Simulation summary

[r2SCAN] amorphous In-Ga-Zn-O (In:Ga:Zn = 1:3:2), O atom (bonded to 2 Ga and 1 Zn; 3.35 Å from the defect) at interstitial H (charge -1; as a hydroxyl; nearest metals Ga at 2.4 Å, Zn at 2.5 Å, Zn at 2.5 Å, Zn at 2.7 Å and Ga at 2.7 Å) (remark: not checked against measurements; a learned potential made the glass; metals trap two of the electrons, and in HSE06 such forms are almost never as stable as charge +1; includes a lasting rearrangement of the glass; without the cell's charged background, about 0.2 eV higher per unit of positive charge; with the core hole its sign may differ): initial-state ΔBE(O 1s) vs. the O mean in the defect-free film = -0.16 eV, initial-state chemical shift of the O 1s XPS binding energy from the same atom's defect-free value = -0.26 eV
[r²SCAN+rVV10] Pd_S in free-standing monolayer 1T-SnS2 (remark: a lower bound, as the guest's own compounds aren't counted; not checked against measurements): ΔEf, neutral charge state, Sn-rich, Pd supplied by fcc Pd = 1.22 eV, ΔEf, neutral charge state, S-rich, Pd supplied by fcc Pd = 1.91 eV
[r²SCAN+rVV10] clean (110) surface of tungsten, reaction Hf(NMe2)4 → Hf(NMe2)3* + NMe2* (Hf(NMe2)4 = tetrakis(dimethylamido)hafnium) at a full inhibitor layer of pyrrole (bound by pyrrole → C4H4N* + ½ H2; 4.7 per nm²), less one molecule per cell,, 1.48 nm² cell: Bader charge of the reacting W atom at the transition state = 0.31 e, Bader charge of the reacting Hf atom at the transition state = 2.36 e, Bader charge of the reacting N atom at the transition state = -1.17 e
[r²SCAN on r²SCAN+rVV10 geometries] Al_Hf + V_O complex at the (100)-plane 180° domain wall in Pca2₁ orthorhombic HfO2, with the tetragonal pattern kept and the polar layers in register, charge +1, defect at (0, 0, 0) and (0.25, -0.25, -0.25) of the non-polar parent's cell, 3-fold O site, one defect per 51 Å² of wall, wall moving with oxygen staying in its cation tetrahedron (remark: not checked against measurements; the wall slides freely from some places; the fixed cell favours places midway through a step; depends on the cell's width; uncorrected for its images' field, which can attract the wall): overall DW propagation barrier across the defect site (easier direction) = 0.594 eV, overall activation energy for the domain wall to cross the defect, harder direction = 1.101 eV
[r²SCAN on r²SCAN+rVV10 geometries] Mo(110), with half a layer of O in threefold hollows (2×1), Cl atom (bonded to Hf, and to 2 Mo of the surface) of intact adsorbed HfCl4, coverage 0.89 per nm² (remark: at best metastable, as a reacted form is lower): ground-state q_Bader(Cl) = -0.62 e, Bader charge of Cl with the core hole (hole charge included) = -0.04 e, gain in QTAIM electron population of the adsorbate due to the core hole (exaggerates the charge transfer) = 0.45
[r²SCAN ΔSCF on r²SCAN+rVV10 geometries] (101)-oriented α-cristobalite SiO2 with surface concentrations of 2.4 × 10¹⁴ OSi(CH3)3/cm² and 2.4 × 10¹⁴ OH/cm², O atom (in a molecule with no bond to the surface; bonded to C; accepting an H bond from O) of intact adsorbed HCOOH, coverage 0.61 per nm² (remark: its lab check passed, but had no case like this; one of several forms of this termination; at best metastable, as a reacted form is lower): binding energy Eb of the oxygen 1s level with respect to the vacuum level of the surface without adsorbates (calibrated to one measured line) = 537.51 eV, O 1s binding energy shift relative to the substrate peak = 0.24 eV, O 1s core-level shift excluding final-state screening, relative to the same line of the substrate = 0.10 eV, final-state (screening) contribution to the O 1s binding energy shift from the substrate line = 0.14 eV
[optB88-vdW//r²SCAN+rVV10] amorphous HfO2 with 6.7 OH per nm², reaction O-[C3H9Si]* + Hf(NMe2)4 → O-Hf(NMe2)3* + [C3H9Si]NMe2 (Hf(NMe2)4 = tetrakis(dimethylamido)hafnium) at a full inhibitor layer of chlorotrimethylsilane (bound by SiMe3Cl + H* → SiC3H9* + HCl; 2.5 per nm²), 1.19 nm² cell (remark: not checked against measurements; an unconfirmed saddle; one patch of a glass that a learned potential made; other bonds change too): apparent activation energy relative to the separated reactants = 0.61 eV, barrier height measured from the adsorbed state = 1.80 eV
[transition-state theory on r²SCAN-D4//PBE0-D3(BJ) with Lindemann falloff] gas-phase reaction Ta((CH3)3CN)(N(CH3)2)3 → Ta((CH3)3CN)(CH3NCH2)(N(CH3)2) + HN(CH3)2 (remark: the same calculation in ωB97M-V missed its lab check on main-group rates; the saddle lies below the separated products): log10 of the upper limit to the rate constant in s⁻¹ at 300 °C in 100 Pa of N2 = -4.6